rev-vdW-DF2 gives Ti(N(CH3)2)Cl2 on N/Ti-terminated TiN(100) a d_Ti–Cl of the adsorbed species of 2.32 Å.
rev-vdW-DF2 predicts that TiCpCl adsorbed on Al-terminated γ-TiAl(110) has a d_Ti–Cl of the adsorbed species of 2.48 Å.